Calculations on the intermediate in the aqueous cleavage of the Si-C bond of Si(OSiH3)(OH)2-CH3 (a cluster model of a low-k organosilicate) by F⁻ (3 further explicit waters, etchant at 1 mol/L, associative path; at this point: adduct) with B3LYP-D4/C-PCM yield an internuclear distance of the scissile Si–C bond to the leaving group of 1.876 Å, a Si-F bond length (entering group) of 1.801 Å and an entering group–reaction centre–leaving group bond angle of 90 °.
Calculations on the band of the Si-O stretch of OH bonded to Si (the higher in wavenumber of 2 such; one mode per cell) on α-quartz SiO2(0001) with 9.7 geminal silanols per nm² (1.4 nm² cell) with rev-vdW-DF2 (remark: not checked against measurements) yield an IR band intensity per simulation cell (electric field along the surface normal) of 180 km/mol.
With r²SCAN, we obtain for an Al interstitial (Al_i) in ScAl [Pm-3m] (Al-Al dumbbell on Al's site, oriented about ⟨-111⟩) a ΔV_rel, 108-site supercell of 28.8 Å³ and a Bader charge of the Al interstitial of -0.83 e.
Calculations on the gas-phase DEA reaction e⁻ + ReI → Re + I⁻ with B2GP-PLYP-D3(BJ)//ωB97X-D3(BJ) (remark: not checked against measurements; a ground state's spin is unsure) yield a reaction threshold energy from thermochemistry at 0 K of -0.95 eV.
Calculations on a Zn atom (bonded to 4 O; 3.67 Å from the defect) at an O vacancy (charge 0; the missing O was bonded to 1 In, 2 Ga and 1 Zn; nearest metals Ga at 1.6 Å, In at 2.1 Å, Ga at 2.2 Å, Zn at 2.5 Å and Ga at 2.9 Å) in low-density amorphous InGaZnO4 (4.75 g/cm³) with HSE06 on r²SCAN geometries (remark: such values missed their lab check; a learned potential made the glass) yield a ⁶⁷Zn quadrupole coupling C_Q (eQV_zz/h) of 16.3 MHz.
With ωB97M(2)//PBE0-D3(BJ), we obtain for the gas-phase reaction ZnMeCl → ZnMe + Cl a BDE at 298 K of 457.7 kJ mol⁻¹.
With LAK on r²SCAN geometries, we obtain for an O atom (bonded to 2 Ga and 1 Zn; 2.58 Å from the defect) at an O vacancy holding one H (charge +1; as H on metal; the missing O was bonded to 3 Ga; nearest metals Ga at 1.8 Å, Ga at 2.2 Å, Ga at 2.4 Å, Ga at 3.3 Å and Ga at 3.5 Å) in amorphous Ga-Zn oxide (Ga:Zn = 5:1) (remark: such values missed their lab check; a learned potential made the glass) a ¹⁷O quadrupole coupling constant (C_Q) of 4.00 MHz.
With r²SCAN+rVV10, we obtain for a C atom (bonded to 3 C and Pt) of intact adsorbed Pt(MeCp)Me3 on Ir(111) slab with a p(2×2) array of O adatoms in threefold fcc positions (¼ monolayer) (coverage 0.98 per nm²) a shortest C–C bond length of 1.40 Å, a longest C-C bond distance of 1.48 Å, an interatomic distance between bonded C and Pt atoms of 2.37 Å and a vertical position with respect to the top non-H surface atom prior to adsorption of 2.4 Å.
With scalar-relativistic MP2, we obtain for a single gas-phase pair of neutral Ne and Tc atoms (lowest electronic state found, spin-unrestricted) (remark: unlike r2SCAN's) a 2M_S at R = 1.6 Å of 5.
Calculations on gaseous ZnMe(O2CH) (name: (formato)(methyl)zinc) with ωB97X-D3(BJ) yield a center–ligand internuclear distance R(Zn–C) of 1.937 Å, a center–ligand internuclear distance R(Zn–O) of 2.065 Å, a C–Zn–O angle of 148 ° and an oxygen–zinc–oxygen angle of 64 °.
Calculations on a substitutional F impurity at the O site (FO) in cubic yttrium oxide [Ia-3] (charge +1, atom: O with 4 Y at 2.18 to 2.35 Å, 4.6 Å from the defect) with r²SCAN ΔSCF (remark: such values missed their lab check) yield an O 1s BE shift vs. pristine crystal of 0.45 eV, an initial-state contribution to the O 1s core-level shift relative to the perfect crystal of 0.41 eV and a final-state contribution to the O 1s core-level shift relative to the perfect crystal of 0.04 eV.
Calculations on PtAl2 [Fm-3m] (fluorite-type structure, in tension along [111], other stresses relaxed) with RPBE yield a true tensile stress at 1% strain of 1.18 GPa, a true tensile stress at 2.5% strain of 2.74 GPa, a true tensile stress at 5% strain of 5.33 GPa, a true tensile stress at 7.5% strain of 7.64 GPa, a true tensile stress at 10% strain of 9.56 GPa and a true tensile stress at 12.5% strain of 10.9 GPa.